DFT results

Formula  Space group  System  Method  Result
As2TeSe2  R3m  -  r²SCAN  ordinary index of refraction n<sub>o</sub> (E ⊥ c) 6.183; n (E ∥ c) 4.232
PbSb<sub>2</sub>Te<sub>4</sub>  #166  at 300 K  r2SCAN+rVV10  lattice thermal conductivity along the a axis 1.3 W/(m·K); κ<sub>L</sub> along b 1.3 W/(m·K); LTC along the c-axis 0.56 W/(m·K)